The band of the bend of OH bonded to two Al and Hf (the lower in wavenumber of 2 such; 2 modes per cell) at the reacting site before the step O-H* + O-Hf(OH)3* → (O)2Hf(OH)2* + H2O (earlier: HfCl4 binds at O-H and loses Cl as HCl, then H2O replaces the grafted group's Cl with OH, releasing HCl (three times)) on hydroxyl-covered (0001) face of alpha-Al2O3 with 15.3 bridged OH groups/nm² (supercell cross-section 1.4 nm²) was studied in DFT-PBEsol (remark: not checked against measurements; less sure, as it couples to atoms that were held; rough, from few k-points), where its in-plane IR intensity per cell (x + y) equals 830 km/mol. Within DFT-r2SCAN, an O atom (bonded to 1 In and 2 Ga; 2.98 Å from the defect) at an O vacancy (charge 0; the missing O was bonded to 2 In and 2 Ga; nearest metals In at 1.9 Å, Ga at 1.9 Å, Ga at 2.4 Å, In at 2.4 Å and In at 3.6 Å) in amorphous oxide with a metal composition of In:Ga:Zn = 2:3:1 (remark: such values missed their lab check; a learned potential made the glass) is found to have a ¹⁷O QCC (C_Q) of 5.56 MHz and an EFG asymmetry parameter η of 0.52. A silicon interstitial in rhombohedral perovskite LaAlO3 was studied in DD-RSH-CAM (remark: r2SCAN misplaces the host's 4f levels; a lower state may be missing; the host's gap may be too wide; this method missed its lab check), where its trap level Et − Ev (2+/4+) equals 4.25 eV and its trap depth Ec − Et (2+/4+) equals 2.17 eV. A free-standing 1.22 nm thick (100) film of PtAl [P213, cubic] (10-atomic-layer slab, both surfaces Al/Pt-terminated and cut 0.92 Å above the next Al/Pt layer, ordered F adlayer on the top surface at 4.2 atoms/nm²) was studied in DFT-r2SCAN (remark: not checked against measurements), where its adsorption energy per F atom relative to ½ F2 (negative = bound, no ZPE) equals -4.11 eV.